First-principles data

formula & symmetry & theory & real part of the dielectric function at 633 nm & imaginary part of the dielectric constant at a wavelength of 633 nm \\
\hline
In2YCa3 & Pmc21, no. 26 & DFT-r2SCAN & -3.3 & 17 \\
Sr3Zn2Ga3 & Cmcm & DFT-r2SCAN & -4.3 & 18 \\
W2V3Si3 & Ibam, no. 72 & DFT-r2SCAN & 1.7 & 26 \\
Ga2CuMg & R3m, no. 160 & DFT-r2SCAN & -11 & 28 \\
InIrMg3 & P21/m, no. 11 & DFT-r2SCAN & -1.8 & 19 \\
CaLaCuSi3 & Fmmm & DFT-r2SCAN & 9.1 & 17 \\
Sr2Pt4Ge3Si & P-4m2 & DFT-r2SCAN & -12 & 13 \\
Sr2Rh2Br & P63/mmc & r2SCAN+rVV10 & 5.3 & 9.7 \\
beta-PbLi & - & DFT-r2SCAN & -24 & 2.0 \\
BiAu3Ca4 & I4/mmm, no. 139 & DFT-r2SCAN & -12 & 19 \\
Al2ZnAu4 & Pbam, no. 55 & DFT-r2SCAN & -7.9 & 19 \\
Ga4ZnSr5 & P4/mmm, no. 123 & DFT-r2SCAN & -8.6 & 11 \\
CoCa & R-3m, no. 166 & r2SCAN+rVV10 & 0.89 & 10 \\
ZnAgLa & C2/m, no. 12 & DFT-r2SCAN & -11 & 14 \\
Sn2AuNiBa & P4/nmm, no. 129 & DFT-r2SCAN & -6.6 & 13 \\
InAg3 & Pmmn, no. 59 & DFT-r2SCAN & -14 & 5.3 \\